Calculated properties

crystal; case; functional; remark; result
ligand-exchange equilibrium [Zn(NH3)3(H2O)3]²⁺ + NH3 ⇌ [Zn(NH3)4]²⁺ + 3 H2O in water; -; LC-ωPBE-D3(BJ)/SMD//B3LYP-D4 with no outer waters; "the same calculation in ωB97M-V/SMD missed its lab check; the method's mean absolute error on like measurements is 8.8 log units"; log stability constant (log₁₀ K) at 25 °C 11.6
silicon-I; Os_i center, charge -1, spin 1/2, about D2d symmetry, nucleus: Si with 4 Si at 2.35 to 2.38 Å and 1 Os at 2.70 Å, 2.7 Å from the atom with the most spin, mean of 4 alike; HSE06; "rough, as it's sensitive to the k-mesh; the isotropic part lacks core polarization"; "Si-29 contact hyperfine constant 10.2 MHz; axial spin-dipolar term b of the ²⁹Si A-tensor (A∥ = a_iso + 2b) 0.32 MHz"
amorphous indium gallium zinc oxide with an atomic ratio of In:Ga:Zn = 1:2:1; "Ga atom (bonded to 5 O; 3.45 Å from the defect) at interstitial H (charge +1; as a hydroxyl; nearest metals In at 2.5 Å, Ga at 2.5 Å, In at 2.6 Å, Ga at 3.0 Å and Ga at 3.0 Å)"; r2SCAN; "such values missed their lab check; a learned potential made the glass; includes a lasting rearrangement of the glass"; "nuclear quadrupole coupling constant C_Q of ⁷¹Ga -16.8 MHz; asymmetry parameter η of the electric field gradient tensor 0.44"
amorphous In-Zn oxide (In:Zn = 1:5); O atom (bonded to 1 In and 3 Zn at 1.92 to 2.16 Å), defect-free, quenched sample 2; r2SCAN; "such values missed their lab check; a learned potential made the glass"; "¹⁷O C_Q 2.52 MHz; asymmetry parameter η of the electric field gradient tensor 0.67"